When Pd<sub>4</sub>H in No. 221 is calculated with r2SCAN, the formation energy from the elements is -0.02 eV per atom.
We ran r2SCAN on RuCsS<sub>2</sub> in No. 15 and found that its formation energy from the elements is -0.83 eV per atom.
We ran r2SCAN on Ca16PdSi7O32 in Cm and found that its formation energy from the elements is -3.13 eV per atom.
We ran HSE06 on GaCuSiSe<sub>4</sub> in No. 82 and found that its formation energy from the elements is -0.58 eV per atom.
When Ca5Pd6Ge6 in Im-3m is calculated with r2SCAN, the formation energy from the elements is -0.82 eV per atom.
When Pt<sub>15</sub>B<sub>16</sub>As in No. 8 (non-spin-polarized) is calculated with r2SCAN, the formation energy from the elements is -0.13 eV per atom.
When Mo<sub>3</sub>KTe<sub>3</sub> in No. 176 is calculated with r2SCAN, the formation energy from the elements is -0.59 eV per atom.
We ran r2SCAN on WBa<sub>16</sub>Ge<sub>16</sub>Si<sub>15</sub> in No. 146 and found that its formation energy from the elements is -0.43 eV per atom.
We ran r2SCAN on ZnPdSc in No. 189 and found that its formation energy from the elements is -0.71 eV per atom.
When Mn<sub>4</sub>CoSr<sub>7</sub>Sb<sub>4</sub>O<sub>24</sub> in No. 1 is calculated with HSE06, the formation energy from the elements is -2.16 eV per atom.
When Co<sub>6</sub>Si<sub>2</sub>B in No. 44 is calculated with r2SCAN, the formation energy from the elements is -0.24 eV per atom.
When Ir<sub>2</sub>FeTa in No. 123 is calculated with r2SCAN, the formation energy from the elements is -0.52 eV per atom.